Simulation summary

Within r2SCAN meta-GGA, Mo2Ni3P (No. 227) is found to have an E_f of 0.3 eV per atom.
Rb4Ge9 (No. 107) was studied in r2SCAN meta-GGA, where its E_f equals -0.1 eV per atom.
Within r2SCAN meta-GGA, BiGaGe7O18 (No. 113) is found to have an E_f of -1.7 eV per atom.
Within r2SCAN+rVV10, BeB12N2 (R-3m) is found to have an E_f of -0.5 eV per atom.
Experimentally, TeO3 (R-3c) has a formation enthalpy of -83.6 kcal/mol. tellurium trioxide (No. 150) was studied in r2SCAN+rVV10, where its E_f equals -1.0 eV per atom.
Ga3BAs4 (I-42m) was studied in r2SCAN meta-GGA, where its E_f equals -0.3 eV per atom.
Within r2SCAN meta-GGA, Ta2Nb10SnC4P7 (No. 187) is found to have an E_f of -0.9 eV per atom.
Within r2SCAN meta-GGA, Na3LuF6 (No. 146) is found to have an E_f of -3.5 eV per atom.
Within r2SCAN meta-GGA, Ca2HfSnO6 (No. 14) is found to have an E_f of -3.1 eV per atom.
Measurements on SiO2 (phase not stated) find a formation enthalpy of -217.7 kcal/mol (298 K, crystalline). beta-tridymite silica (No. 194) was studied in r2SCAN meta-GGA, where its E_f equals -3.0 eV per atom.
CaCo2O4 (No. 59) was studied in DFT (PBEsol), where its E_f equals -1.7 eV per atom.
Within r2SCAN meta-GGA, Ta2W2Re (I4/mmm) is found to have an E_f of -0.3 eV per atom.